* monoclinic intermetallic Rh4Ir3Zn (#12): DFT (r2SCAN) absorption of a small sphere in water (400 to 700 nm) 7.1 μm²/μm³, absorption of a small sphere in water (700 to 1350 nm) 1.6 μm²/μm³
* monoclinic cerium americium nitride (Ce5AmN6) (#12): DFT (r2SCAN) resistivity times mean free path along worst axis 72.1 ×10⁻¹⁶ Ω m²
* monoclinic magnesium hafnium niobium nitride (Mg2HfNbN4) (#10): DFT (r2SCAN) field gradient Vzz (Hf) 1.07 ×10²¹ V/m², field gradient's asymmetry (Hf) 0.07, quadrupole coupling size (Hf) 87.0 MHz, highest NQR line (Hf) 18.6 MHz, field gradient Vzz (Nb) 2.28 ×10²¹ V/m², field gradient's asymmetry (Nb) 0.40
* tetragonal samarium copper phosphide (SmCuP2) (#139): DFT (r2SCAN) interband ε2 (3 eV) 11, interband ε2 (5 eV) 8.5
* monoclinic intermetallic Ti4Mn2Ga5 (#10): DFT (r2SCAN) bulk modulus 109 GPa
* tetragonal intermetallic Sc4CoCu3 (#123): DFT (r2SCAN) site moments (Co) 1.33 μB
* orthorhombic lanthanum cerium vanadium nitride (LaCeVN4) (#63): DFT (r2SCAN) volume 13 Å³/atom
* tetragonal hafnium tantalum silicide (Hf2TaSi2) (#127): DFT (r2SCAN) shear modulus 122 GPa, Young's modulus 298 GPa, Poisson ratio 0.22, density 11.5 g/cm³, hydrostatic bulk modulus 174 GPa, universal anisotropy index 0.22
* tetragonal barium copper silicide (BaCu9Si4) (#140): DFT (r2SCAN) nearest neighbours (Cu–Si) 2.42 Å, nearest neighbours (Cu–Cu) 2.46 Å, nearest neighbours (Ba–Cu) 3.34 Å
* orthorhombic intermetallic Sc6RhPd2 (#71): DFT (r2SCAN) volume 20 Å³/atom
* orthorhombic sodium thallium manganese chloride (NaTl2MnCl5) (#36): r²SCAN+U+rVV10 energy above hull 56 meV/atom, density 4.64 g/cm³, formation energy with spin-orbit coupling -1.449 eV/atom
* β-MnS (#216): DFT (r2SCAN) gap slope with pressure -64.3 meV/GPa, calculated gap slope with log volume 3.85 eV, calculated least direct gap slope with log volume 3.20 eV, log moment slope with log volume 0.26, hydrostatic bulk modulus 59.9 GPa [measured: MnS (alabandite, Fm-3m): bulk modulus = 81 GPa (XRD under pressure)]
* orthorhombic rubidium potassium fluoride (RbKF3) (#74): DFT (r2SCAN) electron mass (along c) 2.1 m_e, electron mass (along a) 31 m_e
* orthorhombic intermetallic CaInBi (#62): r²SCAN+rVV10 electrons per atom (filled shells, In 5s) 1.4, band centre from the Fermi level (filled shells, In 5s) -5.32 eV, electrons per atom (filled shells, In 5p) 2.0, electrons per atom (filled shells, Bi 6s) 1.8, band centre from the Fermi level (filled shells, Bi 6s) -11.10 eV, electrons per atom (filled shells, Bi 6p) 4.1
* monoclinic platinum rhodium telluride (Pt3RhTe8) (#12): r²SCAN+rVV10 elastic constant (C11) 49.6 GPa, elastic constant (C12) 28.6 GPa, elastic constant (C13) 28.7 GPa, elastic constant (C22) 162 GPa, elastic constant (C23) 52.2 GPa, elastic constant (C33) 163 GPa
* orthorhombic ordered Mg0.75Hg0.25O (#31): DFT (r2SCAN) elastic constant (C44) 36.0 GPa, elastic constant (C55) 37.0 GPa, elastic constant (C66) 35.6 GPa
* cubic cobalt silicide (Co3Si7) (#229): DFT (r2SCAN) calculated band gap 0.3 eV
* monoclinic La8As3Se4 (#12): r²SCAN+rVV10 resistivity times mean free path along worst axis 36.8 ×10⁻¹⁶ Ω m²
* monoclinic sodium cerium plutonium selenide (Na2CePuSe4) (#10): r²SCAN+rVV10 formation energy -1.9 eV/atom
* monoclinic AgCrP2O7 (#14): r²SCAN+U electron density of states mass 6.8 m_e, effective density of conduction states at 300 K 4.5e+20 per cm³, distance to the next conduction band of its spin 0.02 eV, hole mass 7.1 m_e, hole density of states mass 5.5 m_e, effective density of valence states at 300 K 3.3e+20 per cm³
* cubic intermetallic YScCuIn (#216): DFT (r2SCAN) states at the Fermi level per eV per atom of its element (Y 4d) 0.85, states at the Fermi level per eV per atom of its element (Sc 3d) 1.11, states at the Fermi level per eV per atom of its element (Cu 3d) 0.11, states at the Fermi level per eV per atom of its element (In 5s) 0.005, states at the Fermi level per eV per atom of its element (In 5p) 0.12
* monoclinic Hg3(SeO4)(TeO3)2 (#4): r²SCAN+rVV10 gap slope with pressure 5.9 meV/GPa, calculated gap slope with log volume -0.35 eV, calculated least direct gap slope with log volume -1.40 eV, hydrostatic bulk modulus 60.2 GPa
* monoclinic rubidium titanium osmium oxide (Rb2TiOs3O12) (#5): DFT (r2SCAN) volume 14 Å³/atom
* triclinic lanthanum yttrium oxide (La3Y13O24) (#1): r²SCAN shifted to the HSE06 gap refractive index at long wavelengths 1.90, electronic permittivity 3.62, refractive index at 589 nm 1.93, birefringence at long wavelengths 0.001, birefringence at 589 nm 0.001, Abbe number 42
* orthorhombic intermetallic RhPd5 (#65): DFT (r2SCAN) absorption of a small sphere in water (400 to 700 nm) 13 μm²/μm³, absorption of a small sphere in water (700 to 1350 nm) 2.7 μm²/μm³
* hexagonal intermetallic Ba5InGa5 (#187): DFT (r2SCAN) resistivity times mean free path along worst axis 53.9 ×10⁻¹⁶ Ω m²
* NiPt3Al (Cmcm): DFT (r2SCAN) elastic constant (C11) 318 GPa, elastic constant (C12) 188 GPa, elastic constant (C13) 193 GPa, elastic constant (C22) 289 GPa, elastic constant (C23) 191 GPa, elastic constant (C33) 317 GPa
* tetragonal intermetallic Mg3In12Sn (#123): DFT (r2SCAN) colour CIELAB (L*) 96, colour CIELAB (a*) 0.00, colour CIELAB (b*) 0.00, colour CIELAB (C*) 0.00
* triclinic C14H8Cl5O3PS (#2): DFT (r2SCAN) r2SCAN gap without the coupling 3.69 eV
* cubic K2SBr6 (#225): r²SCAN+rVV10 distance to the next valence band 0.00 eV
* CsNa2Cu3P2 (R-3m): DFT (r2SCAN) mean Bader charge (Cs) 0.71 e, mean Bader charge (Na) 0.83 e, mean Bader charge (Cu) -0.02 e, mean Bader charge (P) -1.15 e
* tetragonal chromium nickel germanide (CrNi14Ge) (#123): DFT (r2SCAN) plasma frequency 3.63 eV, rms Fermi velocity 2.29 ×10⁵ m/s, resistivity times mean free path 11.2 ×10⁻¹⁶ Ω m², lowest plasma frequency 3.08 eV, highest plasma frequency 3.88 eV, resistivity times mean free path along best axis 10.1 ×10⁻¹⁶ Ω m²